Compound; Symmetry; System; Theory; Remark; Result
half-Heusler TiNiGe; F-43m; temperature: 300; r2SCAN; -; "largest principal value of the r2SCAN BTE lattice thermal conductivity tensor at 300 K 26.16 W/m-K; average lattice thermal conductivity κL at 300 K without isotope scattering (Boltzmann transport equation, r2SCAN) 30.23 W/m-K; fractional four-phonon contribution to the inverse lifetime of heat-carrying phonons at 300 K from Boltzmann transport theory at the r2SCAN level 3.9 %; phonon mean free path at 50% cumulative lattice thermal conductivity at 300 K (BTE, r2SCAN) 50.2 nm; r2SCAN phonon thermal conductivity in the a direction at 300 K from Boltzmann transport theory 26.16 W/m-K; b-axis κl at T = 300 K obtained by solving the BTE with the r²SCAN functional 26.16 W/m-K"
Cu₃PSe₃S; Cm, No. 8; -; r2SCAN; -; largest principal value of the r2SCAN BTE lattice thermal conductivity tensor at 300 K 3.15 W/m-K
IrAsTe; P213; temperature: 300; r2SCAN+rVV10; -; "largest principal value of the r2SCAN BTE lattice thermal conductivity tensor at 300 K 21.89 W/m-K; average lattice thermal conductivity κL at 300 K without isotope scattering (Boltzmann transport equation, r2SCAN) 22.58 W/m-K; fractional four-phonon contribution to the inverse lifetime of heat-carrying phonons at 300 K from Boltzmann transport theory at the r2SCAN level 1.9 %; phonon mean free path at 50% cumulative lattice thermal conductivity at 300 K (BTE, r2SCAN) 138.8 nm; r2SCAN phonon thermal conductivity in the a direction at 300 K from Boltzmann transport theory 21.89 W/m-K; b-axis κl at T = 300 K obtained by solving the BTE with the r²SCAN functional 21.89 W/m-K"
spinel MgRh₂O₄; -; temperature: 300; r2SCAN; -; "largest principal value of the r2SCAN BTE lattice thermal conductivity tensor at 300 K 55.81 W/m-K; average lattice thermal conductivity κL at 300 K without isotope scattering (Boltzmann transport equation, r2SCAN) 56.21 W/m-K; fractional four-phonon contribution to the inverse lifetime of heat-carrying phonons at 300 K from Boltzmann transport theory at the r2SCAN level 2.7 %; phonon mean free path at 50% cumulative lattice thermal conductivity at 300 K (BTE, r2SCAN) 205.7 nm; r2SCAN phonon thermal conductivity in the a direction at 300 K from Boltzmann transport theory 55.81 W/m-K; b-axis κl at T = 300 K obtained by solving the BTE with the r²SCAN functional 55.81 W/m-K"
MnIn₂O₄; Fd-3m, No. 227; temperature: 300; r2SCAN; without scattering by spins; "largest principal value of the r2SCAN BTE lattice thermal conductivity tensor at 300 K 18.60 W/m-K; average lattice thermal conductivity κL at 300 K without isotope scattering (Boltzmann transport equation, r2SCAN) 18.64 W/m-K; r2SCAN phonon thermal conductivity in the a direction at 300 K from Boltzmann transport theory 18.60 W/m-K; b-axis κl at T = 300 K obtained by solving the BTE with the r²SCAN functional 18.60 W/m-K; κL,c(300 K) from DFT (r2SCAN) + phonon BTE 18.60 W/m-K"
Al₄Ti₃O₁₂; C2/m, No. 12; temperature: 300; r2SCAN; -; "largest principal value of the r2SCAN BTE lattice thermal conductivity tensor at 300 K 14.42 W/m-K; average lattice thermal conductivity κL at 300 K without isotope scattering (Boltzmann transport equation, r2SCAN) 8.17 W/m-K; fractional four-phonon contribution to the inverse lifetime of heat-carrying phonons at 300 K from Boltzmann transport theory at the r2SCAN level 11.6 %; phonon mean free path at 50% cumulative lattice thermal conductivity at 300 K (BTE, r2SCAN) 17.6 nm; r2SCAN phonon thermal conductivity in the a direction at 300 K from Boltzmann transport theory 5.81 W/m-K; b-axis κl at T = 300 K obtained by solving the BTE with the r²SCAN functional 14.42 W/m-K"
Cu3VTe4; P-43m; temperature: 300; r2SCAN; -; "largest principal value of the r2SCAN BTE lattice thermal conductivity tensor at 300 K 6.45 W/m-K; average lattice thermal conductivity κL at 300 K without isotope scattering (Boltzmann transport equation, r2SCAN) 6.59 W/m-K; fractional four-phonon contribution to the inverse lifetime of heat-carrying phonons at 300 K from Boltzmann transport theory at the r2SCAN level 12.1 %; phonon mean free path at 50% cumulative lattice thermal conductivity at 300 K (BTE, r2SCAN) 101.3 nm; r2SCAN phonon thermal conductivity in the a direction at 300 K from Boltzmann transport theory 6.45 W/m-K; b-axis κl at T = 300 K obtained by solving the BTE with the r²SCAN functional 6.45 W/m-K"
Au₃TaTe₄; P-43m, No. 215; temperature: 300; r2SCAN+rVV10; -; "largest principal value of the r2SCAN BTE lattice thermal conductivity tensor at 300 K 1.83 W/m-K; average lattice thermal conductivity κL at 300 K without isotope scattering (Boltzmann transport equation, r2SCAN) 1.83 W/m-K; fractional four-phonon contribution to the inverse lifetime of heat-carrying phonons at 300 K from Boltzmann transport theory at the r2SCAN level 21.2 %; phonon mean free path at 50% cumulative lattice thermal conductivity at 300 K (BTE, r2SCAN) 89.9 nm; r2SCAN phonon thermal conductivity in the a direction at 300 K from Boltzmann transport theory 1.83 W/m-K; b-axis κl at T = 300 K obtained by solving the BTE with the r²SCAN functional 1.83 W/m-K"
MgZnS₂; P-4m2, No. 115; temperature: 300; r2SCAN; -; "largest principal value of the r2SCAN BTE lattice thermal conductivity tensor at 300 K 18.83 W/m-K; average lattice thermal conductivity κL at 300 K without isotope scattering (Boltzmann transport equation, r2SCAN) 18.53 W/m-K; fractional four-phonon contribution to the inverse lifetime of heat-carrying phonons at 300 K from Boltzmann transport theory at the r2SCAN level 9.2 %; phonon mean free path at 50% cumulative lattice thermal conductivity at 300 K (BTE, r2SCAN) 98.6 nm; r2SCAN phonon thermal conductivity in the a direction at 300 K from Boltzmann transport theory 18.83 W/m-K; b-axis κl at T = 300 K obtained by solving the BTE with the r²SCAN functional 18.83 W/m-K"
Se₅S; C2/c, No. 15; temperature: 300; r2SCAN+rVV10; -; "largest principal value of the r2SCAN BTE lattice thermal conductivity tensor at 300 K 1.64 W/m-K; average lattice thermal conductivity κL at 300 K without isotope scattering (Boltzmann transport equation, r2SCAN) 0.82 W/m-K; fractional four-phonon contribution to the inverse lifetime of heat-carrying phonons at 300 K from Boltzmann transport theory at the r2SCAN level 24.9 %; phonon mean free path at 50% cumulative lattice thermal conductivity at 300 K (BTE, r2SCAN) 4.0 nm; r2SCAN phonon thermal conductivity in the a direction at 300 K from Boltzmann transport theory 1.64 W/m-K; b-axis κl at T = 300 K obtained by solving the BTE with the r²SCAN functional 0.41 W/m-K"
CdZnTeS; Cc; -; r2SCAN; -; largest principal value of the r2SCAN BTE lattice thermal conductivity tensor at 300 K 6.48 W/m-K
Fe₂Ga₂AlN₅; I-4m2, No. 119; temperature: 300; r2SCAN; without scattering by spins; "largest principal value of the r2SCAN BTE lattice thermal conductivity tensor at 300 K 97.94 W/m-K; average lattice thermal conductivity κL at 300 K without isotope scattering (Boltzmann transport equation, r2SCAN) 93.07 W/m-K; r2SCAN phonon thermal conductivity in the a direction at 300 K from Boltzmann transport theory 97.94 W/m-K; b-axis κl at T = 300 K obtained by solving the BTE with the r²SCAN functional 97.94 W/m-K; κL,c(300 K) from DFT (r2SCAN) + phonon BTE 68.14 W/m-K"